Computed values

At the r2SCAN+rVV10 level, Cs3Rh2Cl9 (P63/mmc) shows a net spin moment of 0.00 μB/atom.